Q: What does r2SCAN+rVV10 with dielectric-dependent hybrid r2SCAN band edges give for F-43m AlP(110) on P-4m2 AlGaAs2(112) [zincblende (110)], fit 2 (remark: not checked against measurements)?
A: The band offset VBM(AlP) − VBM(AlGaAs$_{2}$) is -1.02 eV and the band offset CBM(AlP) − CBM(AlGaAs$_{2}$) is -0.33 eV.

Q: What does r2SCAN+rVV10 with dielectric-dependent hybrid r2SCAN band edges give for ZnSe(110) (F$\bar{4}$3m) on top of AlInAs$_{2}$(100) (P$\bar{4}$m2) [zincblende (110)], coincidence cell 3 (remark: this method missed its lab check)?
A: The band offset VBM(ZnSe) − VBM(AlInAs$_{2}$) is -0.95 eV and the band offset CBM(ZnSe) − CBM(AlInAs$_{2}$) is 0.21 eV.

Q: What does r2SCAN+rVV10 with HSE06 band edges give for C2/m In2Ge2O7(010) on R-3c Ga2O3(0001)?
A: The band offset VBM(In$_{2}$Ge$_{2}$O$_{7}$) − VBM(Ga$_{2}$O$_{3}$) is -0.08 eV and the band offset CBM(In$_{2}$Ge$_{2}$O$_{7}$) − CBM(Ga$_{2}$O$_{3}$) is -0.84 eV.

Task: estimate the r2SCAN+rVV10 with HSE06 band edges result for Na$_{2}$HgO$_{2}$(001) (I4/mmm) on top of Cu$_{2}$CdSiTe$_{4}$(110) (I$\bar{4}$2m).
Answer: band offset VBM(Na$_{2}$HgO$_{2}$) − VBM(Cu$_{2}$CdSiTe$_{4}$) -0.66 eV and band offset CBM(Na$_{2}$HgO$_{2}$) − CBM(Cu$_{2}$CdSiTe$_{4}$) 0.99 eV

Q: What does r2SCAN+rVV10 with HSE06 band edges give for ZnGeAs$_{2}$(110) (I$\bar{4}$2d) on top of ZnSiAs$_{2}$(110) (I$\bar{4}$2d) (remark: not checked against measurements)?
A: The band offset VBM(ZnGeAs$_{2}$) − VBM(ZnSiAs$_{2}$) is 0.26 eV and the band offset CBM(ZnGeAs$_{2}$) − CBM(ZnSiAs$_{2}$) is -0.41 eV.

Task: estimate the r2SCAN+rVV10 with HSE06 band edges result for AlGaN$_{2}$(100) (Pmc2$_{1}$) [wurtzite (11-20)] on top of HfSiO$_{4}$(110) (I4$_{1}$/amd).
Answer: band offset VBM(AlGaN$_{2}$) − VBM(HfSiO$_{4}$) 2.24 eV and band offset CBM(AlGaN$_{2}$) − CBM(HfSiO$_{4}$) -0.66 eV

Task: estimate the r2SCAN+rVV10 with HSE06 band edges result for Ba$_{2}$ZnO$_{3}$(001) (C2/c) on top of AlP(110) (F$\bar{4}$3m).
Answer: band offset VBM(Ba$_{2}$ZnO$_{3}$) − VBM(AlP) -1.18 eV and band offset CBM(Ba$_{2}$ZnO$_{3}$) − CBM(AlP) 1.02 eV

Q: What does r2SCAN+rVV10 with HSE06 band edges give for SrHfO$_{3}$(001) (Pnma) on top of Na$_{2}$S$_{5}$(110) (Pnma)?
A: The band offset VBM(SrHfO$_{3}$) − VBM(Na$_{2}$S$_{5}$) is -1.47 eV and the band offset CBM(SrHfO$_{3}$) − CBM(Na$_{2}$S$_{5}$) is 1.49 eV.

Q: What does r2SCAN+rVV10 with HSE06 band edges give for Rb$_{2}$PbCl$_{6}$(100) (Fm$\bar{3}$m) on top of ZrO$_{2}$(100) (Pca2$_{1}$)?
A: The band offset VBM(Rb$_{2}$PbCl$_{6}$) − VBM(ZrO$_{2}$) is -0.12 eV and the band offset CBM(Rb$_{2}$PbCl$_{6}$) − CBM(ZrO$_{2}$) is -3.34 eV.

Q: What does r2SCAN+rVV10 with HSE06 band edges give for ZrO$_{2}$(111) (Fm$\bar{3}$m) on top of 4H SiC(0001)A?
A: The band offset VBM(ZrO$_{2}$) − VBM(SiC) is -1.13 eV and the band offset CBM(ZrO$_{2}$) − CBM(SiC) is 0.72 eV.

Task: estimate the r2SCAN+rVV10 with HSE06 band edges result for RuP$_{2}$(010) (Pnnm) on top of HgCdO$_{2}$(11$\bar{1}$) (C2/m).
Answer: band offset VBM(RuP$_{2}$) − VBM(HgCdO$_{2}$) 0.18 eV and band offset CBM(RuP$_{2}$) − CBM(HgCdO$_{2}$) -0.62 eV

Q: What does r2SCAN+rVV10 with HSE06 band edges give for Pnnm FeAs2(101) on Pbam PbZrO3(001)?
A: The band offset VBM(FeAs$_{2}$) − VBM(PbZrO$_{3}$) is 1.82 eV and the band offset CBM(FeAs$_{2}$) − CBM(PbZrO$_{3}$) is -0.39 eV.

Q: What does r2SCAN+rVV10 with dielectric-dependent hybrid r2SCAN band edges give for AlSb(110) (F$\bar{4}$3m) on top of CdZnTe$_{2}$(100) (P$\bar{4}$m2) [zincblende (110)], coincidence cell 2 (remark: not checked against measurements)?
A: The band offset VBM(AlSb) − VBM(CdZnTe$_{2}$) is 0.40 eV and the band offset CBM(AlSb) − CBM(CdZnTe$_{2}$) is 0.27 eV.

Q: What does r2SCAN+rVV10 with HSE06 band edges give for F-43m InP(110) on P63/mmc Al5C3N(0001)?
A: The band offset VBM(InP) − VBM(Al$_{5}$C$_{3}$N) is -0.14 eV and the band offset CBM(InP) − CBM(Al$_{5}$C$_{3}$N) is -1.06 eV.

Q: What does r2SCAN+rVV10 with HSE06 band edges give for F-43m CdS(111)A on I4122 CdAs2(100)?
A: The band offset VBM(CdS) − VBM(CdAs$_{2}$) is -1.26 eV and the band offset CBM(CdS) − CBM(CdAs$_{2}$) is -0.06 eV.

Task: estimate the r2SCAN+rVV10 with HSE06 band edges result for C2/m In2Ge2O7(010) on C2/c MgGeO3(110).
Answer: band offset VBM(In$_{2}$Ge$_{2}$O$_{7}$) − VBM(MgGeO$_{3}$) 0.23 eV and band offset CBM(In$_{2}$Ge$_{2}$O$_{7}$) − CBM(MgGeO$_{3}$) -0.48 eV

Task: estimate the r2SCAN+rVV10 with dielectric-dependent hybrid r2SCAN band edges result for AgInS$_{2}$(103) (I$\bar{4}$2d) on top of CuInSe$_{2}$(103) (I$\bar{4}$2d), coincidence cell 3 (remark: not checked against measurements).
Answer: band offset VBM(AgInS$_{2}$) − VBM(CuInSe$_{2}$) -0.73 eV and band offset CBM(AgInS$_{2}$) − CBM(CuInSe$_{2}$) 0.25 eV

Task: estimate the r2SCAN+rVV10 with HSE06 band edges result for Ba$_{3}$W$_{2}$O$_{9}$(01$\bar{1}$2) (R$\bar{3}$c) on top of ZrO$_{2}$(100) (P4$_{2}$/nmc).
Answer: band offset VBM(Ba$_{3}$W$_{2}$O$_{9}$) − VBM(ZrO$_{2}$) -0.49 eV and band offset CBM(Ba$_{3}$W$_{2}$O$_{9}$) − CBM(ZrO$_{2}$) -1.25 eV

Q: What does r2SCAN+rVV10 with HSE06 band edges give for In$_{2}$S$_{3}$(001) (I4$_{1}$/amd) on top of SiO$_{2}$(001) (P4$_{3}$2$_{1}$2)?
A: The band offset VBM(In$_{2}$S$_{3}$) − VBM(SiO$_{2}$) is 1.79 eV and the band offset CBM(In$_{2}$S$_{3}$) − CBM(SiO$_{2}$) is -3.87 eV.

Task: estimate the r2SCAN+rVV10 result for I-42d MgGeAs2(101) on I-42d AgInS2(101), fit 2 (remark: this method missed its lab check).
Answer: band offset VBM(MgGeAs$_{2}$) − VBM(AgInS$_{2}$) 0.41 eV and band offset CBM(MgGeAs$_{2}$) − CBM(AgInS$_{2}$) 0.84 eV

Q: What does r2SCAN+rVV10 with HSE06 band edges give for CsS(010) (Immm) on top of Ba$_{2}$Bi$_{2}$O$_{5}$(10$\bar{1}$) (P2$_{1}$/c)?
A: The band offset VBM(CsS) − VBM(Ba$_{2}$Bi$_{2}$O$_{5}$) is 1.13 eV and the band offset CBM(CsS) − CBM(Ba$_{2}$Bi$_{2}$O$_{5}$) is 1.10 eV.

Task: estimate the r2SCAN+rVV10 with HSE06 band edges result for Cu$_{2}$WS$_{4}$(001) (I$\bar{4}$2m) on top of MgGeN$_{2}$(010) (Pna2$_{1}$).
Answer: band offset VBM(Cu$_{2}$WS$_{4}$) − VBM(MgGeN$_{2}$) -0.29 eV and band offset CBM(Cu$_{2}$WS$_{4}$) − CBM(MgGeN$_{2}$) -2.15 eV

Task: estimate the HSE06 result for GaSb(110) (F$\bar{4}$3m) on top of CuI(110) (F$\bar{4}$3m) (remark: not checked against measurements).
Answer: band offset VBM(GaSb) − VBM(CuI) 0.82 eV and band offset CBM(GaSb) − CBM(CuI) -1.08 eV

Q: What does r2SCAN+rVV10 with HSE06 band edges give for BP(110) (F$\bar{4}$3m) on top of AgInO$_{2}$(01$\bar{1}$2) (R$\bar{3}$m)?
A: The band offset VBM(BP) − VBM(AgInO$_{2}$) is 1.09 eV and the band offset CBM(BP) − CBM(AgInO$_{2}$) is 1.42 eV.

Q: What does r2SCAN+rVV10 give for AlInP$_{2}$(112) (P$\bar{4}$m2) [zincblende (110)] on top of BeTe(110) (F$\bar{4}$3m) (remark: not checked against measurements)?
A: The band offset VBM(AlInP$_{2}$) − VBM(BeTe) is -0.44 eV and the band offset CBM(AlInP$_{2}$) − CBM(BeTe) is -0.67 eV.

Task: estimate the r2SCAN+rVV10 with HSE06 band edges result for BaSrTi$_{2}$O$_{6}$(100) (I4mm) [perovskite (110)] on top of La$_{2}$Zr$_{2}$O$_{7}$(110) (Fd$\bar{3}$m).
Answer: band offset VBM(BaSrTi$_{2}$O$_{6}$) − VBM(La$_{2}$Zr$_{2}$O$_{7}$) 0.34 eV and band offset CBM(BaSrTi$_{2}$O$_{6}$) − CBM(La$_{2}$Zr$_{2}$O$_{7}$) -1.90 eV

Q: What does HSE06 give for F-43m InP(110) on I-42d CdSnAs2(110) (remark: not checked against measurements)?
A: The band offset VBM(InP) − VBM(CdSnAs$_{2}$) is -0.51 eV and the band offset CBM(InP) − CBM(CdSnAs$_{2}$) is 0.69 eV.

Task: estimate the r2SCAN+rVV10 with dielectric-dependent hybrid r2SCAN band edges result for P-4m2 AlInP2(100) [zincblende (110)] on P-4m2 Si3Ge(112) [diamond structure (110)], fit 2 (remark: not checked against measurements).
Answer: band offset VBM(AlInP$_{2}$) − VBM(Si$_{3}$Ge) -0.96 eV and band offset CBM(AlInP$_{2}$) − CBM(Si$_{3}$Ge) 0.62 eV

Task: estimate the r2SCAN+rVV10 with HSE06 band edges result for GeTe(100) (Fm$\bar{3}$m) on top of GaN(110) (F$\bar{4}$3m).
Answer: band offset VBM(GeTe) − VBM(GaN) 2.18 eV and band offset CBM(GeTe) − CBM(GaN) -0.54 eV

Q: What does r2SCAN+rVV10 with HSE06 band edges give for ZrO$_{2}$(100) (Pca2$_{1}$) on top of La$_{2}$SiO$_{5}$(100) (P2$_{1}$/c)?
A: The band offset VBM(ZrO$_{2}$) − VBM(La$_{2}$SiO$_{5}$) is -0.68 eV and the band offset CBM(ZrO$_{2}$) − CBM(La$_{2}$SiO$_{5}$) is -1.42 eV.

Task: estimate the r2SCAN+rVV10 with HSE06 band edges result for MgF$_{2}$(110) (P4$_{2}$/mnm) on top of AlInAs$_{2}$(100) (P$\bar{4}$m2) [zincblende (110)].
Answer: band offset VBM(MgF$_{2}$) − VBM(AlInAs$_{2}$) -5.91 eV and band offset CBM(MgF$_{2}$) − CBM(AlInAs$_{2}$) 2.32 eV

Q: What does r2SCAN+rVV10 with HSE06 band edges give for GaSb(111)A (F$\bar{4}$3m) on top of Ag$_{2}$BaS$_{2}$(0001) (P$\bar{3}$m1)?
A: The band offset VBM(GaSb) − VBM(Ag$_{2}$BaS$_{2}$) is 1.63 eV and the band offset CBM(GaSb) − CBM(Ag$_{2}$BaS$_{2}$) is 0.26 eV.